Simulation summary

- trigonal Te (P3121), (0001) surface, 4.0 Å film: LAK E<sub>vac</sub> − E<sub>F</sub> 4.08 eV; vs experimental value: Te (P3121): work function 4.72 eV
- (110)-oriented TiMoGe<sub>2</sub>Si<sub>2</sub> surface (F222), 4.2 Å film: DFT (PBE) E<sub>vac</sub> − E<sub>F</sub> 4.61 eV
- SnGeH, two-dimensional crystal, with Cl for the outermost H: DFT-LDA E<sub>vac</sub> − E<sub>F</sub> 6.10 eV
- LiPd<sub>2</sub>Sn, (110) surface slab, about 9 Å thick, with Hf for the outermost Sn: AM05 E<sub>vac</sub> − E<sub>F</sub> 3.76 eV
- (110)-oriented Co<sub>2</sub>PdNi surface (Pmmm), 4.2 Å film: DFT (PBE) E<sub>vac</sub> − E<sub>F</sub> 4.94 eV
- (11-20)-oriented FeNi surface (P-6m2), 6.3 Å film: DFT (PBE) E<sub>vac</sub> − E<sub>F</sub> 4.25 eV
- (010)-oriented ordered NiGe<sub>0.5</sub>Si<sub>0.5</sub> surface (Pmn2<sub>1</sub>), 10.7 Å film: optB88-vdW E<sub>vac</sub> − E<sub>F</sub> 4.65 eV
- (100)-oriented FeCoNi surface (I4mm), 3.7 Å film: DFT (PBE) E<sub>vac</sub> − E<sub>F</sub> 4.32 eV